## Bi₂NdO₄I (space group P4/mmm, #123)
r2SCAN meta-GGA results
strongest infrared line: 254 cm-1
strongest infrared line's intensity: 5402 km/mol
total infrared intensity: 7974 km/mol
highest polar longitudinal frequency: 511 cm-1

## CsC3ON3 (space group P21/c)
r2SCAN meta-GGA results
strongest infrared line: 1225 cm-1
strongest infrared line's intensity: 505 km/mol
total infrared intensity: 1839 km/mol
highest polar longitudinal frequency: 2272 cm-1

## BaSrNF (space group R3m)
r2SCAN meta-GGA results
strongest infrared line: 236 cm-1
strongest infrared line's intensity: 1918 km/mol
total infrared intensity: 2906 km/mol
highest polar longitudinal frequency: 481 cm-1

## WTi₂O₆ (space group C2/m, #12)
r2SCAN+U and HSE06 results
strongest infrared line: 195 cm-1
strongest infrared line's intensity: 5246 km/mol
total infrared intensity: 16432 km/mol
highest polar longitudinal frequency: 709 cm-1

## Al₃CuAs₂Se₂ (space group P4̄m2, #115)
r2SCAN meta-GGA results
strongest infrared line: 354 cm-1
strongest infrared line's intensity: 1134 km/mol
total infrared intensity: 2306 km/mol
highest polar longitudinal frequency: 405 cm-1

## VLa₂LiO₆ (space group P1̄, #2)
r2SCAN meta-GGA results
strongest infrared line: 882 cm-1
strongest infrared line's intensity: 1060 km/mol
total infrared intensity: 7786 km/mol
highest polar longitudinal frequency: 947 cm-1

## gehlenite Al₂Ca₂SiO₇
r2SCAN meta-GGA results
strongest infrared line: 928 cm-1
strongest infrared line's intensity: 1768 km/mol
total infrared intensity: 7690 km/mol
highest polar longitudinal frequency: 1014 cm-1

## PdCaF₆ (space group P3̄1c, #163)
r2SCAN meta-GGA results
strongest infrared line: 582 cm-1
strongest infrared line's intensity: 534 km/mol
total infrared intensity: 2057 km/mol
highest polar longitudinal frequency: 663 cm-1

## Al₅Sb₃Se₃ (space group Pmm2, #25)
r2SCAN+rVV10 and r2SCAN results
strongest infrared line: 323 cm-1
strongest infrared line's intensity: 858 km/mol
total infrared intensity: 3467 km/mol
highest polar longitudinal frequency: 418 cm-1

## SnSe₂ (space group I4̄2d, #122)
r2SCAN+rVV10 and r2SCAN results
strongest infrared line: 226 cm-1
strongest infrared line's intensity: 230 km/mol
total infrared intensity: 466 km/mol
highest polar longitudinal frequency: 253 cm-1

## RuPdF₆ (space group R3̄, #148)
r2SCAN and HSE06 results
strongest infrared line: 545 cm-1
strongest infrared line's intensity: 1498 km/mol
total infrared intensity: 2690 km/mol
highest polar longitudinal frequency: 663 cm-1

## Al₂Cu₂Te₃Se (space group C2, #5)
r2SCAN+rVV10 and r2SCAN results
strongest infrared line: 328 cm-1
strongest infrared line's intensity: 462 km/mol
total infrared intensity: 1683 km/mol
highest polar longitudinal frequency: 352 cm-1

## MoMnTeO₆ (space group P2₁2₁2, #18)
r2SCAN+U+rVV10 and HSE06 results
strongest infrared line: 655 cm-1
strongest infrared line's intensity: 1408 km/mol
total infrared intensity: 8703 km/mol
highest polar longitudinal frequency: 980 cm-1

## Ba3WO6 (space group P-1)
r2SCAN meta-GGA results
strongest infrared line: 295 cm-1
strongest infrared line's intensity: 1499 km/mol
total infrared intensity: 10718 km/mol
highest polar longitudinal frequency: 797 cm-1

## monoclinic Mo₂HfO₈ (space group C2/c, #15)
r2SCAN meta-GGA results
strongest infrared line: 561 cm-1
strongest infrared line's intensity: 2914 km/mol
total infrared intensity: 11402 km/mol
highest polar longitudinal frequency: 1023 cm-1

## Au₂O₇Se₂ (space group Pba2, #32)
r2SCAN+rVV10 and r2SCAN results
strongest infrared line: 658 cm-1
strongest infrared line's intensity: 2661 km/mol
total infrared intensity: 6434 km/mol
highest polar longitudinal frequency: 811 cm-1

## MoMgO₄ (space group P2/c, #13)
r2SCAN meta-GGA results
strongest infrared line: 665 cm-1
strongest infrared line's intensity: 1327 km/mol
total infrared intensity: 6476 km/mol
highest polar longitudinal frequency: 899 cm-1

## Al₂CuSi₂O₇F₂ (space group Pnma, #62)
r2SCAN and HSE06 results
strongest infrared line: 907 cm-1
strongest infrared line's intensity: 1766 km/mol
total infrared intensity: 9376 km/mol
highest polar longitudinal frequency: 1068 cm-1

## CdLaCsTe₃ (space group Cmcm, #63)
r2SCAN+rVV10 and r2SCAN results
strongest infrared line: 106 cm-1
strongest infrared line's intensity: 275 km/mol
total infrared intensity: 776 km/mol
highest polar longitudinal frequency: 167 cm-1

## o-MnTbO₃
r2SCAN+U and HSE06 results
strongest infrared line: 372 cm-1
strongest infrared line's intensity: 690 km/mol
total infrared intensity: 4168 km/mol
highest polar longitudinal frequency: 703 cm-1

## uklonskovite (NaMg(SO₄)F·2H₂O)
r2SCAN meta-GGA results
strongest infrared line: 3603 cm-1
strongest infrared line's intensity: 1538 km/mol
total infrared intensity: 9464 km/mol
highest polar longitudinal frequency: 3639 cm-1

## MoInCaF₆ (space group P3̄1c, #163)
r2SCAN+U and HSE06 results
strongest infrared line: 417 cm-1
strongest infrared line's intensity: 932 km/mol
total infrared intensity: 2591 km/mol
highest polar longitudinal frequency: 510 cm-1

## PdSiSe3 (space group C2/m)
r2SCAN+rVV10 and r2SCAN results
strongest infrared line: 348 cm-1
strongest infrared line's intensity: 392 km/mol
total infrared intensity: 779 km/mol
highest polar longitudinal frequency: 467 cm-1

## Ta₂BaO₆ (space group Pbam, #55)
r2SCAN meta-GGA results
strongest infrared line: 168 cm-1
strongest infrared line's intensity: 3818 km/mol
total infrared intensity: 13624 km/mol
highest polar longitudinal frequency: 851 cm-1

## VSe (space group P63/mmc)
r2SCAN and HSE06 results
strongest infrared line: 204 cm-1
strongest infrared line's intensity: 108 km/mol
total infrared intensity: 205 km/mol
highest polar longitudinal frequency: 274 cm-1

## La2BiCuS5 (space group Pnma)
r2SCAN meta-GGA results
strongest infrared line: 164 cm-1
strongest infrared line's intensity: 1081 km/mol
total infrared intensity: 5297 km/mol
highest polar longitudinal frequency: 318 cm-1

## Cd₂HgTe₃ (space group Cc, #9)
r2SCAN+rVV10 and r2SCAN results
strongest infrared line: 134 cm-1
strongest infrared line's intensity: 127 km/mol
total infrared intensity: 793 km/mol
highest polar longitudinal frequency: 161 cm-1

## PdCs₂C₂ (space group P3̄m1, #164)
r2SCAN meta-GGA results
strongest infrared line: 297 cm-1
strongest infrared line's intensity: 176 km/mol
total infrared intensity: 376 km/mol
highest polar longitudinal frequency: 505 cm-1

## SrGaO₄B (space group Pccn, #56)
r2SCAN meta-GGA results
strongest infrared line: 1209 cm-1
strongest infrared line's intensity: 1142 km/mol
total infrared intensity: 4564 km/mol
highest polar longitudinal frequency: 1372 cm-1

## LiPF₆ (space group R3̄, #148)
r2SCAN meta-GGA results
strongest infrared line: 799 cm-1
strongest infrared line's intensity: 1205 km/mol
total infrared intensity: 2866 km/mol
highest polar longitudinal frequency: 934 cm-1

## TiHfS₄ (space group P2/m, #10)
r2SCAN+rVV10 and r2SCAN results
strongest infrared line: 131 cm-1
strongest infrared line's intensity: 1947 km/mol
total infrared intensity: 6337 km/mol
highest polar longitudinal frequency: 364 cm-1

## SnLaF₇ (space group P2₁/c, #14)
r2SCAN meta-GGA results
strongest infrared line: 548 cm-1
strongest infrared line's intensity: 453 km/mol
total infrared intensity: 2607 km/mol
highest polar longitudinal frequency: 632 cm-1